First-principles data

When a (101̄0) slab in vacuum with 6 cation layers cleaved from bulk wurtzite AlN (space group P6_3mc) (3×2 lateral cell (92 Å²), no adsorbates, 1 substitutional Y at Al sites, dopants in the film centre) is calculated with r2SCAN+rVV10 (remark: not checked against measurements), the mean Y ECoN is 4.0, the mean Y–ligand bond length is 2.171 Å, the average Bader charge on the yttrium atoms is 1.96 e and the average change in bond vectors far from the dopants is 0.01 Å.
We ran r2SCAN+rVV10 on a free-standing (1̄11) slab of monoclinic (P21/c) Hf₀.₅Zr₀.₅O₂ with 6 cation layers (Hf and Zr in alternate planes, with 2 H2O taken up on each face, doped with 2 Y for Hf and 1 O vacancy per 44 Å² cell, dopants in the outermost cation layer at the face with the higher vacuum level before doping) (remark: not checked against measurements) and found that its mean Y ECoN is 6.0, its mean Y–ligand bond length is 2.271 Å, its average Bader charge on the yttrium atoms is 2.24 e, its shortest interatomic distance d(Y–Y) is 3.60 Å, its closest Y-to-O-vacancy distance is 3.78 Å and its average change in bond vectors far from the dopants is 0.01 Å.